Calculated properties

PBEsol predicts that Cd2MnO3 (space group P-3m1, trigonal) has a ΔHf of -1.1 eV per atom.
rev-vdW-DF2 predicts that LaIrPb2 (space group Cmcm, orthorhombic) has an electronic density of states near the Fermi level (within about 0.2 eV) of 0.623 states/eV per atom.